compound, space group, method, remark, result
SnSiGe2, I-42d, GLLB-SC, -, "theoretical direct gap Eg,dir 0.850 eV"
Sn3CSi8, Cm, DFT (PBEsol), -, volume per atom 21.0 A^3/atom
TaWMo, #42, r2SCAN meta-GGA, -, density of states within about 0.2 eV of the Fermi energy 0.455 states/eV per atom; Fermi-surface average of vF 7.846 10⁵ m/s
Ca6N2AsP, #31, rev-vdW-DF2, doubtful: it includes the strain energy of another functional's geometry, enthalpy of mixing ΔH_mix from the Pnma end members Ca3NAs and Ca3NP 2.120 meV per atom